Simulation summary

PbLa2Cl8 (C2/m) | r²SCAN+rVV10 | electron density-of-states effective mass: 7.6 m₀ | effective density of states at the conduction band edge at 300 K: 5.3e+20 cm^-3 | E_CB2 − E_CB1: 0.11 eV | hole mass: 1.6 m₀ | hole DOS mass mdh: 3.0 m₀ | VB effective density of states at 300 K: 1.3e+20 cm^-3
cubic Laves phase HoAl2 | r2SCAN (remark: metallic, and in good metals electrons carry most of the heat) | Wiedemann–Franz estimate of κe at T = 300 K: 22 W/m·K | bulk/shear modulus ratio: 1.28 | compressional wave velocity: 5.43 km/s | shear-wave speed cs: 3.35 km/s | average speed of sound: 3.70 km/s | Debye temperature: 407 K | κ_min: 0.92 W/m·K
Sc4CoIr2 (R-3m) | r2SCAN | Fermi-level DOS including spin-orbit effects: 0.67 per eV per atom | cohesive energy with SOC: 5.52 eV atom⁻¹
TaCr3Ga2C2 (P3m1, #156) | r2SCAN | Ta 5d PDOS per atom integrated over occupied states: 3.9 | Ta 5d-band center vs. EF (occupied states): -3.42 eV | Cr 3d PDOS per atom integrated over occupied states: 5.0 | Cr 3d-band center vs. EF (occupied states): -2.58 eV | Ga 4s PDOS per atom integrated over occupied states: 1.2 | Ga 4s-band center vs. EF (occupied states): -6.43 eV
KInS2 (R-3m) | r2SCAN | formation energy per atom: -1.13 eV atom⁻¹
Ba3PbCl4F4 (P4mm, #99) | r2SCAN | mn* parallel to the (001) plane: 0.68 m₀ | electron effective mass along c: 3.5 m₀
Sc5Ga3 (C2/m) | r2SCAN | mean atoms-in-molecules (AIM) charge on Sc: 1.31 e | mean atoms-in-molecules (AIM) charge on Ga: -2.18 e
ZrNb2Ge (Cmcm, #63) | r2SCAN | absolute value of the nuclear quadrupole coupling constant of germanium: 11.6 MHz | Ge NQR frequency ν_NQR (highest line): 1.81 MHz
Ca2MgGeN (P4/mmm, #123) | r2SCAN | mean Bader atomic volume of calcium: 13.7 Å^3 | mean Bader atomic volume of magnesium: 7.0 Å^3 | mean Bader atomic volume of germanium: 43.6 Å^3 | mean Bader atomic volume of nitrogen: 20.8 Å^3
TlHgAsS3 (Cmce, #64) | r²SCAN+rVV10 | Vzz at the Tl nucleus: 10.9 ×10²¹ V/m² | Tl quadrupolar asymmetry parameter ηQ: 0.81 | Vzz at the As nucleus: -19.0 ×10²¹ V/m² | As quadrupolar asymmetry parameter ηQ: 0.09 | absolute value of the nuclear quadrupole coupling constant of arsenic: 143 MHz | As NQR frequency ν_NQR (highest line): 71.7 MHz
Ca5MnP4 (Cm, #8) | HSE06 | theoretical minimum direct energy gap: 2.08 eV
TiV3O9 (Cc, #9) | r²SCAN+U | magnetic Curie temperature: 10 K | TMF: 14 K | Curie-Weiss temperature θCW: 14 K | total magnon bandwidth W_mag: 12 meV | spin-wave stiffness coefficient: 43 meV Å² | exchange stiffness parameter: 0.08 pJ/m
TlCrBr2F (P4/mmm) | r²SCAN+U+rVV10 | Vzz at the Tl nucleus: 0.51 ×10²¹ V/m² | Tl quadrupolar asymmetry parameter ηQ: 0.00 | Vzz at the Cr nucleus: 4.62 ×10²¹ V/m² | Cr quadrupolar asymmetry parameter ηQ: 0.00 | absolute value of the nuclear quadrupole coupling constant of chromium: 16.8 MHz | Cr NQR frequency ν_NQR (highest line): 8.38 MHz
ZnS (P3m1, #156) | r2SCAN | formation energy per atom: -0.98 eV atom⁻¹ [measured: ZnS (zincblende, F-43m): formation enthalpy = -206 kJ/mol, or -1.068 eV/atom (298.15 K)]
Fr2AlTe3O12 (R-3m, #166) | r2SCAN | dNN(Te–O): 1.87 Å | dNN(Al–O): 1.90 Å | dNN(Fr–O): 3.10 Å
LaAu4Sb (F-43m, #216) | r2SCAN | La 5d PDOS per atom integrated over occupied states: 2.0 | La 5d-band center vs. EF (occupied states): -3.78 eV | La 4f PDOS per atom integrated over occupied states: 0.2 | La 4f-band center vs. EF (occupied states): -2.43 eV | Au 5d PDOS per atom integrated over occupied states: 9.7 | Au 5d-band center vs. EF (occupied states): -4.79 eV
Ca2PtIrN2 (Pmmm, #47) | r2SCAN (remark: metallic, and in good metals electrons carry most of the heat) | bulk/shear modulus ratio: 2.18 | compressional wave velocity: 4.91 km/s | shear-wave speed cs: 2.62 km/s | average speed of sound: 2.93 km/s | Debye temperature: 341 K | κ_min: 0.86 W/m·K
Hg3O(AsO4) (P21/c) | r2SCAN | effective mass of holes at 7° to the a-axis: 3.5 m₀ | mh* (∥ b): 7.5 m₀ | hole eff. mass (7° from ab-plane normal): 7.7 m₀
NaCaAlCl6 (P312) | r²SCAN+rVV10 | E(VB) − E(VB−1): 0.00 eV
Ba3Te2Br (C2/m, #12) | r²SCAN+rVV10 | electronic DOS at the Fermi energy: 0.35 per eV per atom
Mg2Ag3Au3 (Immm) | r2SCAN | dNN(Mg–Au): 2.77 Å | nearest-neighbour spacing d(Ag–Ag): 2.83 Å | dNN(Ag–Au): 2.83 Å
ordered Hf0.5Ti0.5Mn (P4/mmm, #123) | r2SCAN | spontaneous magnetization: 0.67 T | spin polarization at the Fermi level: -45 %
K3Fe2Cl9 (P-3m1) | HSE06 | theoretical E_gap: 2.98 eV
Ti3VTe6 (R-3, #148) | r²SCAN+rVV10 | formation energy per atom: -0.82 eV atom⁻¹